Calculations on MgCdRh₂Ge (space group Cm) with hybrid DFT (HSE06) yield a calculated energy band gap of 0.00 eV.

Calculations on SrIrNi (space group Imma) with DFT (r2SCAN) yield a cell length a of 5.249 Å, a b lattice parameter of 5.372 Å, a cell parameter along the c axis of 7.578 Å, a density of 10.52 g/cc and an average distance from each atom to its closest neighbor of 2.795 Å.

Calculations on ZrMoN (space group P4/nmm) with DFT-PBEsol yield a bulk elastic modulus of 263 GPa.

Calculations on ZnTe (space group P4₂/mnm) with DFT (r2SCAN) yield a low-frequency dielectric constant of 9.9. When ZnTe (F-43m) is measured, the static permittivity is 9.7.